First-principles data

ZrAuCu (space group P-6m2), lithium on the copper site (LiCu), 1 in 12; hybrid DFT (HSE06); D(E) averaged from about 0.4 eV below to about 0.4 eV above EF 0.514 states/eV per atom
ScTiAl6 (space group P4/mmm), neutral titanium vacancy defect (VTi), 64-atom cell, from the pure elements; SevenNet-l3i5 (machine-learned potential); ΔEf 1.9 eV